First-principles data

formula & symmetry & case & theory & remark & result \\
\hline
M-phase (P21/c) HfO$_{2}$ (110) film with 3 layers of metal ions and vacuum on both sides & - & clean surface & LDA on r²SCAN+rVV10 geometries & not checked against measurements; it may have no barrier to the lower form; only metastable & γ$_{surf}$ (mean of both faces) 2.11 J/m²; relative energy ΔE referenced to monoclinic P21/c bulk 1660.3 meV per cation; absolute difference in E$_{vac}$ between the top and bottom surfaces 0.09 eV \\
freestanding Hf$_{0.5}$Zr$_{0.5}$O$_{2}$ membrane with (011) faces and 6 cation layers, derived from the polar oIII polymorph (Pca2_1) & - & P ∥ c, alternating Hf/Zr planes, 1 × (OH⁻ on the P+ face, H⁺ on the P− face) adsorbed per 37 Å² & PBEsol on r²SCAN+rVV10 geometries & not checked against measurements & γ$_{surf}$ (mean of both faces, relative to the crystal and free H2O at 0 K) 1.11 J/m²; E$_{rel}$ w.r.t. monoclinic P21/c bulk and H$_{2}$O(g) at 0 K 488.3 meV per cation; energy of the uncleaved crystal above the bulk monoclinic phase (space group P21/c) 55.2 meV per cation; ΔE per surface charge pair added by H$_{2}$O uptake, vs. the bare slab (negative if favorable) -2.994 eV \\
M-phase (P21/c) ZrO$_{2}$ (111) film with 5 layers of metal ions and vacuum on both sides & - & after adsorption of 4 HF per 49 Å² on each of the two surfaces & r²SCAN+rVV10 & not checked against measurements & γ$_{surf}$ (mean of both faces, relative to the crystal and free HF at 0 K) -0.84 J/m²; E$_{rel}$ w.r.t. monoclinic P21/c bulk and HF(g) at 0 K -259.3 meV per cation; average adsorption energy E$_{ads}$ per HF molecule, referenced to the clean slab (negative if favourable) -1.854 eV \\
titanium trialuminide (1 0 3) & I4/mmm & outer planes as cut: Al/Al/Ti/Al at depths of 0.0/0.6/1.1/1.7 Å, axes: 3.8 × 3.8 × 8.6 Å & rev-vdW-DF2 & not checked against measurements & γ$_{surf}$ (at mid-range chemical potentials) 1.86 J/m²; γ$_{surf}$ (Al-poor limit) 1.90 J/m²; γ$_{surf}$ (Al-rich limit) 1.81 J/m² \\
a free-standing (100) film of 8 cation layers cut from rock salt (Fm-3m) MgO & - & in-plane lattice relaxed, with areas as cut, bare & r²SCAN+rVV10 & not checked against measurements & γ$_{surf}$ (mean of both faces) 1.25 J/m²; energy relative to the bulk rock salt (Fm-3m) phase 170.4 meV per cation; absolute difference in E$_{vac}$ between the top and bottom surfaces 0.00 eV \\
ruthenium monosilicide (1 0 0) & Pm-3m & outer planes as cut: Si/Ru/Si/Ru at depths of 0.0/1.5/2.9/4.4 Å & optB88-vdW//rev-vdW-DF2 & not checked against measurements & γ$_{surf}$ (at mid-range chemical potentials) 2.84 J/m² \\
a free-standing (001) film of 6 cation layers cut from θ (C2/m) Al2O3 & - & indexed on a 11.8 × 2.9 × 5.6 Å cell, 2×1 cell, with 1 × (3 O replaced by 2 N) on each face per 34 Å² cell & one-shot HSE06 on r²SCAN+rVV10 orbitals and geometries & not checked against measurements & γ$_{surf}$ (mean of both faces, relative to the crystal and free NH3 and H2O at 0 K) 4.29 J/m²; energy relative to the bulk α (corundum, R-3c) phase and free NH3 and H2O at 0 K 807.3 meV per cation; energy of the crystal that it was cut from relative to the bulk α (corundum, R-3c) phase 45.1 meV per cation; formation energy from the clean slab per 2 N substituted for 3 O (NH$_{3}$ consumed, H$_{2}$O released, negative if exothermic) 4.130 eV; change in ionization potential relative to the bare film (from the bulk VBM, averaged over both surfaces) -0.37 eV \\
freestanding anatase-phase (I41/amd) TiO$_{2}$ nanosheet with (112) faces and 6 cation layers & - & adsorbate: O as peroxide, atoms added per face per cell: 1, cell area: 29 Å² & LDA on r²SCAN+rVV10 geometries & not checked against measurements & γ$_{surf}$ (mean of both faces, relative to the crystal and free O2 at 0 K) 1.05 J/m²; energy change on O$_{2}$ uptake by the bare film to form peroxide, per oxygen atom added (negative if favored) -0.068 eV; absolute difference in E$_{vac}$ between the top and bottom surfaces 0.01 eV \\